Simulation summary

* LaSF (P4/nmm), (100) surface, ending in LaSF over LaSF: DFT (r2SCAN) direction-averaged surface stress (tensile positive) 0.3 N/m
* (100) Zr₄GeN₂ surface (Cmcm, #63), Zr₄GeN₂ termination above Zr₄GeN₂: DFT (r2SCAN) direction-averaged surface stress (tensile positive) 1.6 N/m
* SrIrIn4 (Pmma), (101) surface, ending in half a plane of In over Sr: DFT (r2SCAN) direction-averaged surface stress (tensile positive) 0.9 N/m
* (110) ordered Ba₀.₅Sr₀.₅Mg surface (Fm-3m, #225), BaSrMg₂ termination above BaSrMg₂: DFT (r2SCAN) direction-averaged surface stress (tensile positive) 0.1 N/m